zinc at the [11̄0] tilt Σ11 (113) symmetric coincidence-site-lattice grain boundary in FCC Al (Γ = 1/0.93 atoms/nm²) was studied in RPBE (remark: the same calculation in r2SCAN missed its lab check), where its segregation energy at the most stable site, relative to a substitutional site in bulk Al (negative = favorable segregation) equals -0.06 eV.